Calculated properties

| formula | space group | system | method | atomic volume [Å3/atom] |
|---|---|---|---|---|
| TaZrCrRu | P4mm | - | PBEsol | 16 |
| WMo8 | I4/mmm | (100) plane strained biaxially by +2.4% | HSE06 | 16 |